Computed values

## Ru(0001)-(2×2) with 0.25 ML of O in hcp sites, B atom (bonded to 4 H and B) of intact adsorbed B2H6, adsorbed at an areal density of 0.99/nm²
RPBE ΔSCF on r2SCAN+rVV10 geometries results
remark: not checked against measurements; at best metastable, as a reacted form is lower
B 1s core-level shift (CLS) referenced to B with 4 H and one B as neighbors in the free B<sub>2</sub>H<sub>6</sub> molecule, with the surface's pre-adsorption work function added: -2.56 eV